With DFT-HSE06, we obtain for a Ge dangling bond (backed by two Si and one Ge) with added OH near the interface of SiO2 on relaxed Si0.25Ge0.75(001) (located in Si0.25Ge0.75, interface 1 at a distance of 0.9 Å) (remark: one site in one model; one charge is only metastable; a lower structure may be missing; the passivant also bonds to other atoms; its rebonding leaves an atom further out short of a bond; this method missed its lab check) a (+2/+1) charge transition level above the VBM of Si0.25Ge0.75 of -0.32 eV, a (+2/0) charge transition level above the VBM of Si0.25Ge0.75 of -0.51 eV and a (+1/0) charge transition level above the VBM of Si0.25Ge0.75 of -0.70 eV.